First-principles data

TiSb3P (No. 6) by optB88-vdW (remark: doubtful: it includes the strain energy of another functional's geometry) => E_mix (ref. TiP4 and TiSb4, both Cmmm) 40.77 meV atom⁻¹
TiSbP3 (No. 6) by optB88-vdW (remark: doubtful: it includes the strain energy of another functional's geometry) => E_mix (ref. TiP4 and TiSb4, both Cmmm) 71.36 meV atom⁻¹